DFT results

* yttrium gallium oxide (Y4Ga2O) (#139): r2SCAN volume-normalized absorption cross section of a small nanosphere in water (400–700 nm) 22 μm²/μm³, volume-normalized absorption cross section of a small nanosphere in water (700–1350 nm) 5.6 μm²/μm³
* EuNi2B2C (I4/mmm): r2SCAN volume-normalized absorption cross section of a small nanosphere in water (400–700 nm) 17 μm²/μm³, volume-normalized absorption cross section of a small nanosphere in water (700–1350 nm) 6.0 μm²/μm³
* Y-Mg-Ir compound Y4MgIr (#216): r2SCAN volume-normalized absorption cross section of a small nanosphere in water (400–700 nm) 18 μm²/μm³, volume-normalized absorption cross section of a small nanosphere in water (700–1350 nm) 5.9 μm²/μm³
* calcium titanium tantalum nitride (Ca3TiTa3N8) (#166): r2SCAN volume-normalized absorption cross section of a small nanosphere in water (400–700 nm) 6.0 μm²/μm³, volume-normalized absorption cross section of a small nanosphere in water (700–1350 nm) 11 μm²/μm³